Formula  Symmetry  Theory  Remark  Result
In2EuAs2  P63/mmc, #194  revPBE  -  ΔEf -0.59 eV/atom
skutterudite CoAs3  Im-3  revPBE  without LO-TO splitting  highest optical phonon frequency at Γ 300 cm-1